{"formula": "cyclo[C(CH₂CH₃)(O)CCHCHCH](ads) + O(ads) → cyclo[C(CH₂CH₃)(O)CCCHCH](ads) + OH(ads) on Ru(101̄5)", "xc": "harmonic transition-state theory on optB88-vdW//rev-vdW-DF2", "remark": "the same calculation in rev-vdW-DF2 missed its lab check on barriers", "log10 of the forward reaction rate per site in s⁻¹ at unit coverages and 200 °C": -2.8, "log10 of the forward reaction rate per site in s⁻¹ at unit coverages and 300 °C": 0.0, "log10 of the forward reaction rate per site in s⁻¹ at unit coverages and 400 °C": 2.0, "lg(k_rev/s⁻¹) at 300 °C, site-normalised, unit coverages": 1.2}
{"formula": "SiF₂CH₃* → SiFCH₃* + F* on the Si-terminated NiSi₂(111) surface", "xc": "harmonic transition-state theory on r²SCAN+rVV10//rev-vdW-DF2", "remark": "the same calculation in rev-vdW-DF2 missed its lab check on barriers", "log10 of the forward rate constant in s⁻¹ at 200 °C": 1.9, "log10 of the forward rate constant in s⁻¹ at 300 °C": 3.7, "log10 of the forward rate constant in s⁻¹ at 400 °C": 5.0, "lg(k_rev/s⁻¹) at 300 °C, site-normalised, unit coverages": 6.9}
{"formula": "NH₃* → NH₂* + H* on the Si-terminated tetragonal MoSi₂(112) surface", "xc": "harmonic transition-state theory on optB88-vdW//rev-vdW-DF2", "remark": "the same calculation in rev-vdW-DF2 missed its lab check on barriers", "log10 of the forward rate constant in s⁻¹ at 200 °C": 5.0, "log10 of the forward rate constant in s⁻¹ at 300 °C": 6.3, "log10 of the forward rate constant in s⁻¹ at 400 °C": 7.2, "lg(k_rev/s⁻¹) at 300 °C, site-normalised, unit coverages": -0.9, "log10 of the fraction of gas-phase collisions with the surface that lead to reaction at 300 °C": -2.0}
{"formula": "reaction Mo((CH3)3CN)2(N(CH3)2)* → Mo((CH3)3CN)2* + N(CH3)2* on Mo(110)", "xc": "harmonic transition-state theory on rev-vdW-DF2", "remark": "this method missed its lab check on barriers", "log10 of the forward rate constant in s⁻¹ at 200 °C": 8.4, "log10 of the forward rate constant in s⁻¹ at 300 °C": 9.2, "log10 of the forward rate constant in s⁻¹ at 400 °C": 9.8}
{"formula": "*CH₃NC(CH₃)O + *O → *CH₃C(O)NCH₂ + *OH on Rh(111)", "xc": "harmonic transition-state theory on RPBE//rev-vdW-DF2", "log10 of the forward reaction rate per site in s⁻¹ at unit coverages and 200 °C": -3.9, "log10 of the forward reaction rate per site in s⁻¹ at unit coverages and 300 °C": -1.1, "log10 of the forward reaction rate per site in s⁻¹ at unit coverages and 400 °C": 0.9, "lg(k_rev/s⁻¹) at 300 °C, site-normalised, unit coverages": 2.9}
{"formula": "the reaction CH3NCH2* → CH2NCH2* + H* on Cu(111)", "xc": "harmonic transition-state theory on RPBE//rev-vdW-DF2", "log10 of the forward rate constant in s⁻¹ at 200 °C": -2.1, "log10 of the forward rate constant in s⁻¹ at 300 °C": 0.4, "log10 of the forward rate constant in s⁻¹ at 400 °C": 2.1, "lg(k_rev/s⁻¹) at 300 °C, site-normalised, unit coverages": 8.2, "log10 of the fraction of gas-phase collisions with the surface that lead to reaction at 300 °C": -16.4}
{"formula": "ligand dissociation step Al(L)Cl* → AlCl* + L* (L = N,N'-dimethylacetamidinate) on the Al/Rh-terminated RhAl(110) slab", "case": "Me-amd: N,N'-dimethylacetamidinate", "xc": "harmonic transition-state theory on optB88-vdW//rev-vdW-DF2", "remark": "the same calculation in rev-vdW-DF2 missed its lab check on barriers", "log10 of the forward rate constant in s⁻¹ at 200 °C": 7.8, "log10 of the forward rate constant in s⁻¹ at 300 °C": 8.5, "log10 of the forward rate constant in s⁻¹ at 400 °C": 8.9, "lg(k_rev/s⁻¹) at 300 °C, site-normalised, unit coverages": 11.7}
{"formula": "CH₂C(CH₂)O(a) → CH₂C(CH)O(a) + H(a) on the Ir(111) facet", "xc": "harmonic transition-state theory on RPBE//rev-vdW-DF2", "log10 of the forward rate constant in s⁻¹ at 200 °C": 5.6, "log10 of the forward rate constant in s⁻¹ at 300 °C": 7.0, "log10 of the forward rate constant in s⁻¹ at 400 °C": 8.1, "lg(k_rev/s⁻¹) at 300 °C, site-normalised, unit coverages": 8.0}
{"formula": "reaction TaCl₅* + SiH₃* → TaCl₄* + SiH₃Cl* on the Si-terminated TaSi₂(101̄2) surface", "xc": "harmonic transition-state theory on rev-vdW-DF2", "remark": "this method missed its lab check on barriers; the barrier may be far too high, as the path may not begin at the reactant's lowest pose; further bonds break past the saddle", "log10 of the forward reaction rate per site in s⁻¹ at unit coverages and 200 °C": 2.5, "log10 of the forward reaction rate per site in s⁻¹ at unit coverages and 300 °C": 4.4, "log10 of the forward reaction rate per site in s⁻¹ at unit coverages and 400 °C": 5.7, "lg(k_rev/s⁻¹) at 300 °C, site-normalised, unit coverages": 4.3}
{"formula": "surface reaction BHN(C(CH₃)(NCH₃))(CH₃)(ads) → Me-amd(ads) + BH(ads) on Ni(111)", "case": "Me-amd: N,N'-dimethylacetamidinate", "xc": "harmonic transition-state theory on RPBE//rev-vdW-DF2", "log10 of the forward rate constant in s⁻¹ at 200 °C": 1.7, "log10 of the forward rate constant in s⁻¹ at 300 °C": 3.7, "log10 of the forward rate constant in s⁻¹ at 400 °C": 5.1, "lg(k_rev/s⁻¹) at 300 °C, site-normalised, unit coverages": 9.7}
{"formula": "Ta(CH₃)Cl* → Ta(CH₃)* + Cl* on the Al-terminated Al₃Ta(110) surface", "xc": "harmonic transition-state theory on optB88-vdW//rev-vdW-DF2", "remark": "the same calculation in rev-vdW-DF2 missed its lab check on barriers", "log10 of the forward rate constant in s⁻¹ at 200 °C": 4.4, "log10 of the forward rate constant in s⁻¹ at 300 °C": 5.8, "log10 of the forward rate constant in s⁻¹ at 400 °C": 6.8, "lg(k_rev/s⁻¹) at 300 °C, site-normalised, unit coverages": 11.5}
{"formula": "surface reaction SiH(CH₃)₂_ads → SiHCH₃_ads + CH₃_ads over W(110)", "xc": "harmonic transition-state theory on optB88-vdW//rev-vdW-DF2", "remark": "the same calculation in rev-vdW-DF2 missed its lab check on barriers", "log10 of the forward rate constant in s⁻¹ at 200 °C": 9.5, "log10 of the forward rate constant in s⁻¹ at 300 °C": 10.1, "log10 of the forward rate constant in s⁻¹ at 400 °C": 10.5, "lg(k_rev/s⁻¹) at 300 °C, site-normalised, unit coverages": 3.6}
{"formula": "Nb(CH₃)Cl* → NbCl* + CH₃* on Si-terminated NbSi₂(101̄2)", "xc": "harmonic transition-state theory on RPBE//rev-vdW-DF2", "log10 of the forward rate constant in s⁻¹ at 200 °C": 7.9, "log10 of the forward rate constant in s⁻¹ at 300 °C": 8.9, "log10 of the forward rate constant in s⁻¹ at 400 °C": 9.5, "lg(k_rev/s⁻¹) at 300 °C, site-normalised, unit coverages": 3.4}
{"formula": "reaction Ti(CH3CH(CH2)CH3)(N(CH3)2)2Cl* + H* → Ti(N(CH3)2)2Cl* + CH3CH(CH3)CH3* on Al-terminated γ-TiAl(110)", "xc": "harmonic transition-state theory on optB88-vdW//rev-vdW-DF2", "remark": "the same calculation in rev-vdW-DF2 missed its lab check on barriers", "log10 of the forward reaction rate per site in s⁻¹ at unit coverages and 200 °C": 3.7, "log10 of the forward reaction rate per site in s⁻¹ at unit coverages and 300 °C": 5.4, "log10 of the forward reaction rate per site in s⁻¹ at unit coverages and 400 °C": 6.6, "lg(k_rev/s⁻¹) at 300 °C, site-normalised, unit coverages": -1.9}
{"formula": "scission of surface-bound CH₃NH into surface-bound CH₃ and NH on the Co/Si termination of CoSi(100)", "xc": "harmonic transition-state theory on optB88-vdW//rev-vdW-DF2", "remark": "the same calculation in rev-vdW-DF2 missed its lab check on barriers", "log10 of the forward rate constant in s⁻¹ at 200 °C": -5.3, "log10 of the forward rate constant in s⁻¹ at 300 °C": -2.0, "log10 of the forward rate constant in s⁻¹ at 400 °C": 0.3, "lg(k_rev/s⁻¹) at 300 °C, site-normalised, unit coverages": -1.4}
{"formula": "the reaction CHCHCHCHC* → CHCCHCHC* + H* on Al-terminated θ-CuAl2(001)", "xc": "harmonic transition-state theory on r²SCAN+rVV10//rev-vdW-DF2", "remark": "the same calculation in rev-vdW-DF2 missed its lab check on barriers", "log10 of the forward rate constant in s⁻¹ at 200 °C": 8.8, "log10 of the forward rate constant in s⁻¹ at 300 °C": 9.6, "log10 of the forward rate constant in s⁻¹ at 400 °C": 10.1, "lg(k_rev/s⁻¹) at 300 °C, site-normalised, unit coverages": 7.0}
{"formula": "reaction ZrCl* → Zr* + Cl* on Si-terminated ZrSi2(021) (axes c < a < b)", "xc": "harmonic transition-state theory on rev-vdW-DF2", "remark": "this method missed its lab check on barriers", "log10 of the forward rate constant in s⁻¹ at 200 °C": -1.9, "log10 of the forward rate constant in s⁻¹ at 300 °C": 0.5, "log10 of the forward rate constant in s⁻¹ at 400 °C": 2.3, "lg(k_rev/s⁻¹) at 300 °C, site-normalised, unit coverages": 6.9}
{"formula": "reaction Ti(N(CH3)2)2Cl2* → Ti(N(CH3)2)Cl2* + N(CH3)2* on N/Ti-terminated TiN(100)", "xc": "harmonic transition-state theory on RPBE//rev-vdW-DF2", "log10 of the forward rate constant in s⁻¹ at 200 °C": -2.0, "log10 of the forward rate constant in s⁻¹ at 300 °C": 0.8, "log10 of the forward rate constant in s⁻¹ at 400 °C": 2.7, "lg(k_rev/s⁻¹) at 300 °C, site-normalised, unit coverages": 2.8, "log10 of the fraction of gas-phase collisions with the surface that lead to reaction at 300 °C": -16.7}
{"formula": "scission of surface-bound CHCHCHCHC into surface-bound CHCHCHC and CH on the Al/Ni termination of NiAl(110)", "xc": "harmonic transition-state theory on optB88-vdW//rev-vdW-DF2", "remark": "the same calculation in rev-vdW-DF2 missed its lab check on barriers", "log10 of the forward rate constant in s⁻¹ at 200 °C": -3.4, "log10 of the forward rate constant in s⁻¹ at 300 °C": -0.6, "log10 of the forward rate constant in s⁻¹ at 400 °C": 1.4, "lg(k_rev/s⁻¹) at 300 °C, site-normalised, unit coverages": 2.9}
{"formula": "the reaction CHNH* → CH* + NH* on Mo/N-terminated β-Mo2N(001)", "xc": "harmonic transition-state theory on rev-vdW-DF2", "remark": "this method missed its lab check on barriers", "log10 of the forward rate constant in s⁻¹ at 200 °C": -4.1, "log10 of the forward rate constant in s⁻¹ at 300 °C": -1.0, "log10 of the forward rate constant in s⁻¹ at 400 °C": 1.2, "lg(k_rev/s⁻¹) at 300 °C, site-normalised, unit coverages": -9.5}
{"formula": "the reaction OSiO* → SiO* + O* on Si-terminated MnP-type RhSi(011) (axes b < a < c)", "xc": "harmonic transition-state theory on optB88-vdW//rev-vdW-DF2", "remark": "the same calculation in rev-vdW-DF2 missed its lab check on barriers", "log10 of the forward rate constant in s⁻¹ at 200 °C": 0.6, "log10 of the forward rate constant in s⁻¹ at 300 °C": 2.8, "log10 of the forward rate constant in s⁻¹ at 400 °C": 4.4, "lg(k_rev/s⁻¹) at 300 °C, site-normalised, unit coverages": 12.4}
{"formula": "SiBr₂* dissociation into SiBr* and Br* on Si-terminated C54 TiSi₂(111) with 17.6 Si adatoms per nm²", "case": "1.36 nm² of surface per periodic cell", "xc": "harmonic transition-state theory on r²SCAN+rVV10//rev-vdW-DF2", "remark": "the same calculation in rev-vdW-DF2 missed its lab check on clean surfaces' barriers; the surface itself rearranges; the layer rearranges into a lower form than its reference; the layer has a lower arrangement that the search missed; the barrier may be far too high, as the path may not begin at the reactant's lowest pose; the search may have missed a lower arrangement of the layer", "log10 of the forward rate constant in s⁻¹ at 200 °C": 8.1, "log10 of the forward rate constant in s⁻¹ at 300 °C": 8.9, "log10 of the forward rate constant in s⁻¹ at 400 °C": 9.4, "lg(k_rev/s⁻¹) at 300 °C, site-normalised, unit coverages": 5.9}
{"formula": "surface reaction Al(CH₃CH(CH₂)CH₃)F₂(ads) → Al(CH₃CH(CH₂)CH₃)F(ads) + F(ads) on aluminum-terminated RuAl(100)", "xc": "harmonic transition-state theory on RPBE//rev-vdW-DF2", "log10 of the forward rate constant in s⁻¹ at 200 °C": 3.0, "log10 of the forward rate constant in s⁻¹ at 300 °C": 4.8, "log10 of the forward rate constant in s⁻¹ at 400 °C": 6.0, "lg(k_rev/s⁻¹) at 300 °C, site-normalised, unit coverages": 9.7, "log10 of the fraction of gas-phase collisions with the surface that lead to reaction at 300 °C": -0.3}
{"formula": "chlorine transfer from adsorbed SiCl₃N(C(CH₃)(NCH₃))(CH₃) to the Ni-terminated δ-Ni₂Si(100) surface (b < a < c cell) leaving adsorbed SiCl₂N(C(CH₃)(NCH₃))(CH₃)", "xc": "harmonic transition-state theory on optB88-vdW//rev-vdW-DF2", "remark": "the same calculation in rev-vdW-DF2 missed its lab check on barriers; a lower, chelated state may have been missed; DFT didn't follow the whole path", "log10 of the forward rate constant in s⁻¹ at 200 °C": 7.7, "log10 of the forward rate constant in s⁻¹ at 300 °C": 8.4, "log10 of the forward rate constant in s⁻¹ at 400 °C": 8.8}
{"formula": "CH₂NHC* → CH₂NC* + H* on the Si-terminated CoSi₂(111) surface", "xc": "harmonic transition-state theory on RPBE//rev-vdW-DF2", "log10 of the forward rate constant in s⁻¹ at 200 °C": -0.3, "log10 of the forward rate constant in s⁻¹ at 300 °C": 2.0, "log10 of the forward rate constant in s⁻¹ at 400 °C": 3.7, "lg(k_rev/s⁻¹) at 300 °C, site-normalised, unit coverages": 3.4}